DFT results

HSE06 at r2SCAN's lattice gives P on Si's site next to a vacancy of C in 3C-SiC [F-43m] (3C polytype, charge +2, C3v symmetry) a mean distance from P to 3 C neighbours (for the defect's P) of 1.823 Å.